compound & symmetry & system & theory & remark & result \\
\hline
TiV2MoN2 & Imm2 & - & GGA-PBEsol & - & DOS near E$_F$ (about ±0.4 eV) 0.711 states/eV per atom \\
CrRu$_2$Zn$_2$ & I4/mmm & - & mBEEF & - & DOS near E$_F$ (about ±0.4 eV) 0.661 states/eV per atom \\
TaNbPd & P4/mbm & 1 + 1 superlattice & HSE06 hybrid DFT & - & DOS near E$_F$ (about ±0.4 eV) 0.686 states/eV per atom \\
NiC & Cmcm & - & HSE06 hybrid DFT & - & DOS near E$_F$ (about ±0.4 eV) 0.271 states/eV per atom \\
La$_2$Rh$_4$Si$_4$ON & P4/nmm & 2/2 SL & GGA-PBEsol & - & DOS near E$_F$ (about ±0.4 eV) 0.397 states/eV per atom \\
Eu2Zn2SiGe & P-6m2 & 1 + 1 superlattice & r2SCAN meta-GGA & - & DOS near E$_F$ (about ±0.4 eV) 2.120 states/eV per atom; spin polarisation near the Fermi level 95.62 %; maximum site-projected spin moment 6.479 Bohr magnetons \\
BaGa$_3$Ge & I4mm & - & GGA-PBEsol & - & DOS near E$_F$ (about ±0.4 eV) 0.318 states/eV per atom \\
ordered Hf$_{0.5}$Zr$_{0.5}$TiGe & P2$_1$/m & 2/2 SL & WC & - & DOS near E$_F$ (about ±0.4 eV) 0.806 states/eV per atom \\
rock-salt GaTe & Fm$\bar{3}$m & - & r²SCAN+D3(BJ) & - & DOS near E$_F$ (about ±0.4 eV) 0.383 states/eV per atom \\
CaAuZn & Pnma & - & r2SCAN meta-GGA & - & DOS near E$_F$ (about ±0.4 eV) 0.507 states/eV per atom \\
Zr$_2$Rh & I4/mmm & - & DFT-LDA & - & DOS near E$_F$ (about ±0.4 eV) 0.850 states/eV per atom \\
TaNi$_4$Zn & F$\bar{4}$3m & - & DFT-LDA & - & DOS near E$_F$ (about ±0.4 eV) 0.759 states/eV per atom; Voigt–Reuss–Hill shear modulus 101.7 GPa; E$_{VRH}$ 267.8 GPa; elastic constant C$_{11}$ 343.5 GPa; elastic constant C$_{12}$ 192.0 GPa; elastic constant C$_{44}$ 123.9 GPa \\
C15 YAl$_2$ & - & - & PBEsol+SOC & - & DOS near E$_F$ (about ±0.4 eV) 0.539 states/eV per atom \\
ordered Fe$_2$CoSi$_{0.5}$Ge$_{0.5}$ & P$\bar{4}$m2 & 1/1 SL & OFR2 & - & DOS near E$_F$ (about ±0.4 eV) 0.525 states/eV per atom; spin polarisation near the Fermi level 16.36 %; maximum site-projected spin moment 2.703 Bohr magnetons \\
CuAgAlFeS$_4$ & P2 & 2/2 SL & GGA-PBEsol & not the ground state & DOS near E$_F$ (about ±0.4 eV) 0.473 states/eV per atom; spin polarisation near the Fermi level -12.09 %; maximum site-projected spin moment 3.296 Bohr magnetons \\
NbC & P$\bar{6}$m2 & - & SCAN & - & DOS near E$_F$ (about ±0.4 eV) 0.727 states/eV per atom \\